DFT results

According to GGA-PBEsol, the (010) surface of 2-MnP4 [P-1] (10.7 Å film) (remark: doubtful) has a workfunction of 5.22 eV.
At the GGA-PBE level, the (1 1 1) facet of elemental silver [Fm-3m] (t_film = 4.8 Å) shows a workfunction of 4.55 eV. Experimentally, it has a work function of 4.46 eV (single crystal, (111) face).